Calculated properties

InGaP2 (P3m1) by DFT (PBEsol) => volume 23 Å³/atom
Mo (Im-3m), (110) surface, 8.8 Å film by DFT-LDA => calculated band gap 0.0 eV; vs measured: bulk Mo (Im-3m): band gap 0 eV (a metal, no gap)
K4 P2 Zn1 (R3̄m), (112̄0) face, 8.5 Å film by DFT (PBE) => electron affinity 2.5 eV
Ge2 Ta1 Ti1 (Amm2), (010) face, 8.9 Å film by DFT (PBE) => calculated band gap 0.0 eV